| crystal | space group | case | method | result |
|---|---|---|---|---|
| Sr7Sc6ZrO18 | R-3 | - | r2SCAN | density 4.50 g/cm3; decomposition energy ΔE$_{d}$ (compound minus competing phases) 62 meV per atom; cohesive energy per atom 6.37 eV/atom |
| marcasite CoS$_{2}$ | - | double counting: fixed, bands: r2scan, kelvin: 600 | r2SCAN+DMFT at 600 K with a fixed double counting | magnetic-ion character at the poorer band edge in DMFT, set to 0 if gapless or if a wide band determines the gap 0.00 % |
| Mn5Si3C | P63/mcm | (21-32) surface | r2SCAN | workfunction 4.40 eV |
| Au$_{2}$HfO$_{5}$ | #1 | - | r2SCAN | magnetization M 0.00 Bohr magnetons per atom |
| TiV4CrGa2 | P42/mcm | - | r2SCAN | density 6.42 g/cm3; decomposition energy ΔE$_{d}$ (compound minus competing phases) 81 meV per atom; cohesive energy per atom 4.29 eV/atom; total DOS at the Fermi energy 0.90 per eV per atom |
| SrCu$_{2}$(BO$_{3}$)$_{2}$ | #121 | - | r2SCAN+U | compression modulus 85 GPa |
| Mn$_{3}$Fe$_{8}$O$_{16}$ | #40 | - | r2SCAN+U | atomic volume 11.0 Å³/atom |
| MnMoBO$_{4}$ | #62 | - | r2SCAN+U | calculated energy gap 3.32 eV |